Simulation summary

We ran ωB97M-V//ωB97X-D3(BJ) on the initial complex formed between Mo(NH$_2$)$_3$Cl and NH$_3$ in the gas phase before protolytic cleavage to Mo(NH$_2$)$_4$ and HCl (triplet multiplicity) (remark: not checked against measurements) and found that its 298 K enthalpy referenced to the isolated reactants is -84.1 kJ mol⁻¹.

When the band of the C-C stretch of CH3 bonded to C (the highest in wavenumber of 3 such; 2 modes per cell) at the reacting site after the step Cu(acac)2 → Cu(acac)* + acac* on bare ruthenium (0001) substrate (slab model with a cell area of 1.0 nm²) is calculated with r²SCAN+rVV10 (remark: the product may have lower forms), the bond length averaged over the stretching bonds is 1.504 Å, the bond-parallel Cartesian force constant k$_∥$ between the two bonded atoms is 17.9 eV/Å² and the relative weight of the specified vibration in the band is 36 %.

When the third intermediate in the aqueous cleavage of the Si-H bond of SiH2(NH2)-H (a cluster model of hydrogen-rich nitride or polysilazane) by OH⁻ (3 further explicit waters, etchant at 1 mol/L, associative path; at this point: adduct) is calculated with ωB97M-V/SMD//B3LYP-D4, the Si(central)–H(leaving) Wiberg index is 0.79, the IAO partial charge of the central Si is 1.01 e and the q$_{IAO}$(leaving H) is -0.31 e.

When the product complex of the gas-phase protolysis Sc(acac)3 + HI → Sc(acac)2I + Hacac (singlet; Hacac: acetylacetone (enol), acac: acetylacetonate) is calculated with PW6B95-D3(BJ)//ωB97X-D3(BJ) (remark: not checked against measurements), the 298 K enthalpy referenced to the isolated reactants is -38.9 kJ mol⁻¹.

When the N$_{O}$ defect in m-ZrO$_2$ (3-coordinate O site, mean O–Zr bond length 2.09 Å, spin-only moments 1 μB (charge +4) and 0 μB (charge +3), charge +3 in a higher-lying local minimum) is calculated with HSE (remark: it has rearranged away from the named sites; one charge is never the lowest (negative U); such values missed their lab check), the E$_{rel}$ (q = +4, from the q = +3 geometry) is 1.74 eV, the Huang-Rhys parameter for charge state +4, from the relaxed geometry of charge state +3 is 44, the effective phonon frequency ħΩ for charge state +4 in the +4/+3 configuration coordinate diagram is 36 meV, the E$_{rel}$ (q = +3, from the q = +4 geometry) is 1.78 eV, the Huang-Rhys parameter for charge state +3, from the relaxed geometry of charge state +4 is 31 and the effective phonon frequency ħΩ for charge state +3 in the +4/+3 configuration coordinate diagram is 53 meV.

We ran r²SCAN+rVV10 on the band of the Ir-F stretch of F bonded to Ir (mixed with the skeletal bend at B bonded to two F and Ir; one mode per cell) at the reacting site before the step F* + BF2* → BF3 (earlier: BF3 dissociates at its bond to F) on bare iridium (111) substrate (slab model with a cell area of 1.0 nm²) and found that its bond length averaged over the stretching bonds is 1.977 Å, its bond-parallel Cartesian force constant k$_∥$ between the two bonded atoms is 15.1 eV/Å² and its relative weight of the specified vibration in the band is 72 %.

When the Ru$_{Al}$ defect in AlN (charge -2, spin 3/2, about C3v symmetry, nucleus: N with 4 Al at 1.88 to 1.90 Å, 3.35 Å from the atom with the most spin) is calculated with HSE, the isotropic part of the nitrogen-14 hyperfine tensor is 1.39 MHz, the ¹⁴N dipolar HFCC A$_{dip}$ (A∥ = A$_{iso}$ + 2A_dip) is 0.27 MHz, the ¹⁴N nuclear quadrupole coupling constant is -0.11 MHz, the EFG asymmetry (V$_{xx}$ − V$_{yy}$)/V$_{zz}$ is 0.00, the net spin within the atom's Voronoi cell is 0.015 electrons and the s-projected spin magnetization within the atom's PAW sphere is 0.001 electrons.

We ran ωB97M-V//ωB97X-D3(BJ) on gaseous Ni(OH)(hfac) (name: (hexafluoroacetylacetonato)(hydroxo)nickel) (remark: not checked against measurements) and found that its vertical EA is 1.73 eV, its EA (adiabatic) is 2.07 eV and its vertical detachment energy (VDE) of the anion is 2.36 eV.

We ran r²SCAN on an In atom (with a share of the trapped electrons; neighbours O at 2.25, 2.26, 2.29 and 2.61 Å; nearest metal Ga at 2.73 Å; 2.8 Å from the defect) at interstitial H (charge -1; as a hydroxyl; nearest metals Ga at 2.5 Å, Ga at 2.5 Å, Ga at 2.8 Å, In at 2.8 Å and In at 3.0 Å) in amorphous indium gallium zinc oxide with an atomic ratio of In:Ga:Zn = 1:2:1 (remark: a learned potential made the glass; it may ionize in a larger cell; metals trap two of the electrons, and in HSE06 such forms are almost never as stable as charge +1; includes a lasting rearrangement of the glass) and found that its change in atomic-sphere s occupancy Δn$_s$ (same atom, with the defect minus without) is 0.30.

We ran RPBE on r²SCAN geometries on interstitial Sb in amorphous W$_2$C (largest interstitial voids as initial sites, relaxed, arithmetic mean over sites) (remark: the same calculation in r2SCAN missed its lab check; a learned potential made the glass; other atoms move most in some hops; an estimate, as the glass settled further at some sites; single hops understate the barrier to diffusion) and found that its E$_{sol}$ at the TS of the minimum-barrier hop (vs. bulk Sb) is 4.89 eV.

When a 4-atom manganese cluster supported on bare β-Mo$_2$N(001) (most stable horizontal arrangement) is calculated with GGA-PBEsol, the d$_{min}$(Mn-Mn) in the cluster is 2.49 Å, the minimum distance to surface N atoms is 1.90 Å, the net Bader charge of the cluster is 0.69 e, the total Hirshfeld spin moment of the cluster is 0.1 μ_B and the adhesion energy of the cluster to the support, without cluster relaxation energy (positive = attractive) is 9.99 eV.

When an added Si atom (bonded to 4 O at 1.62 to 1.72 Å; 2.9 Å into the amorphous Al2O3 from the electrode's outer plane) at Si on Al's site (2.9 Å into the amorphous Al2O3 from the electrode's outer plane) in a stack of amorphous Al2O3 between TaN(001) electrodes with 4.8 more O per nm² is calculated with LAK ΔSCF on r²SCAN geometries (remark: atoms' shifts narrowly missed their lab check; one small model of the interface; the stack has a lower, rebuilt form; the oxide's binding energies are probably too high), the Si 2p core-electron binding energy (CEBE) from the Fermi level, with one-line calibration to experiment is 103.68 eV.

We ran r²SCAN+rVV10 on the band of the symmetric Hf-Cl stretch of Cl bonded to Hf (mixed with the skeletal bend at Hf bonded to three Cl and three O; one mode per cell) at the reacting site after the step Ta-O-H* + HfCl4 → Ta-O-HfCl3* + HCl (earlier: TaCl5 binds at O-H and loses Cl as HCl, then H2O replaces the grafted group's Cl with OH, releasing HCl (four times)) on alpha-cristobalite SiO$_2$ (101) surface carrying 4.9 × 10¹⁴ single silanols/cm² (slab model with a cell area of 1.6 nm²) (remark: the product may have lower forms; less sure, as it couples to atoms that were held) and found that its relative weight of the specified vibration in the band is 57 %.

When an N atom (in a molecule with no bond to the surface; bonded to 2 C and W; one of 2 alike) of intact adsorbed W(NtBu)2(NMe2)2 on β-Si$_3$N$_4$(0001) slab terminated by 6.0 NH$_2$ and 6.0 NH per square nanometer of surface (adsorbed at a surface density of 0.67 × 10¹⁴ per cm²) is calculated with HSE06 ΔSCF on r²SCAN+rVV10 geometries (remark: its lab check passed, but had no case like this), the N 1s core ionization energy (relative to the vacuum level of the surface with no adsorbate, calibrated using one experimental peak) is 402.64 eV and the N 1s binding energy shift relative to the substrate peak is 2.21 eV.

When substitutional W on Ru sites at the RuAl(110)/O-terminated α-quartz SiO$_2$(0001) coincidence interface (most stable site, solute coverage 1 atom per 1.26 nm², 10:6 coincidence cell, 0° rotation, SiO$_2$ strained 1.1% and -1%) is calculated with r²SCAN (remark: an idealized interface, with no sites tried inside the SiO2; the partner has distorted; may not be fully relaxed; the host has moments that may be an artifact; the interface was relaxed in a higher electronic state), the shortest W-Ru distance from the solute is 2.42 Å, the shortest W-Al distance from the solute is 2.94 Å, the Bader charge of the W solute is 0.90 e and the Voronoi volume V$_V$ of solute W is 14.6 Å3.

We ran optB88-vdW on rev-vdW-DF2 geometries on an ordered monolayer of C6H6O (R-OH → RO* + ½ H2, R = phenyl) on adsorbate-free Al(111) surface (packing density 4.84 molecules/nm², 2 per supercell) (remark: not checked against measurements; noisy by about 0.05 eV) and found that its work function Φ of the uncoated substrate is 4.21 eV.

We ran r²SCAN+rVV10 on the reaction AlMe2Cl → AlMeCl* + Me* (dissociative adsorption) on clean Si(100) with a buckled-dimer p(2×2) reconstruction (computational cell spanning 1.18 nm^2) (remark: this method missed its lab check on barriers; no saddle was found; the barrier from the intact adsorbed state is unknown) and found that its ΔE‡ from the start of the reaction path is 0.00 eV.

When Ar trapped at a vacancy of Al in Ru2Al3 in I4/mmm (the lowest of the inequivalent Al sites, Ar next to 5 Ru and 9 Al) is calculated with r²SCAN (remark: not checked against measurements; the small cell strains the interstitial, raising its energy), the binding energy of interstitial argon to the vacancy excluding ZPE (positive for attraction) is 5.42 eV and the binding energy E$_b$ between the vacancy and the Ar interstitial (zero-point vibrations included, positive if binding is favourable) is 5.43 eV.

When an O atom (bonded to C and Si, and to Ti of the surface; one of 2 alike) of intact adsorbed Si(nPr)(OMe)3 on hydroxylated anatase TiO$_2$(001) at a terminal OH coverage of 4.7 nm⁻² (adsorbed at a surface density of 0.78 × 10¹⁴ per cm²) is calculated with PBEsol ΔSCF on r²SCAN+rVV10 geometries (remark: its lab check passed, but had no case like this; the real surface's full reconstruction is left out), the O 1s core ionization energy (relative to the vacuum level of the surface with no adsorbate, calibrated using one experimental peak) is 537.67 eV and the O 1s binding energy shift relative to the substrate peak is 1.98 eV.

When grain-boundary diffusion of Cl along the Σ11 (113)[1-10] symmetric tilt boundary of fcc Cu is calculated with GGA-PBEsol (remark: the same calculation in r2SCAN missed its lab check), the substitutional chlorine energy relative to the most stable chlorine state there is 0.00 eV, the relative energy of the substitutional Cl–vacancy pair on Cu sites, referenced to the most stable Cl state there is 0.30 eV and the relative energy of the Cl interstitial or interstitialcy, referenced to the most stable Cl state there is 1.35 eV.

We ran harmonic transition-state theory on r²SCAN+rVV10//rev-vdW-DF2 on the reaction Rh(cod)(Cp)* → Rh(Cp)* + cod* on Rh(111) precovered with 7.6 O per nm² (1.57 nm² cell, cod: 1,5-cyclooctadiene) (remark: the same calculation in rev-vdW-DF2 missed its lab check on clean surfaces' barriers; the layer rearranges into a higher form than its reference, and a lower one may exist; the layer has a lower arrangement that the search missed; the saddle has no imaginary mode on a rigid slab; the energy of spin polarization is rev-vdW-DF2's; the search may have missed a lower arrangement of the layer; DFT didn't follow the whole path; the slab's lower magnetic state isn't used; may be too fast, as any rise to the separated fragments isn't counted) and found that its log10(k$_f$/s⁻¹) at 200 °C is -9.1, its log10(k$_f$/s⁻¹) at 300 °C is -5.4 and its log10(k$_f$/s⁻¹) at 400 °C is -2.8.

We ran GGA-PBEsol on Pd in Fm-3m (tensile loading in the [100] direction, uniaxial stress state) and found that its true stress σ at a tensile strain of 1% is 0.90 GPa, its true stress σ at a tensile strain of 2.5% is 2.33 GPa and its true stress σ at a tensile strain of 5% is 4.78 GPa.

We ran HSE on In-for-Si substitution near the interface of a-SiO$_2$ capping a-InGaZnO$_4$ (model 2) (site in the amorphous SiO$_2$ film, 0.3 Å off interface 1, CN = 4 (O)) (remark: one site in one model; shallow levels aren't counted; includes a wider rearrangement of the stack) and found that its stable charge state at the VBM of amorphous InGaZnO$_4$ is 1 e and its stable defect charge for the Fermi level at the bottom of the conduction band of amorphous InGaZnO$_4$ is -1 e.

We ran transition-state theory on PBEsol with r²SCAN+rVV10's prefactor on a single palladium adatom at an A-type step, with its square microfacet, on Ag(111) (remark: the same calculation in r2SCAN+rVV10 missed its lab check on barriers) and found that its hopping rate per path along the step edge, at its foot, at 25 °C is 16000 s⁻¹, its hopping rate per path along the step edge, at its foot, at 100 °C is 730000 s⁻¹, its hopping rate per path along the step edge, at its foot, at 250 °C is 5.8e+07 s⁻¹ and its hopping rate per path along the step edge, at its foot, at 400 °C is 6.6e+08 s⁻¹.